DFT results

Formula, Theory, Specific interface energy γi [J/m^2]
α-FeSi2 deposited on InGaAs2 (001), r²SCAN, 2.07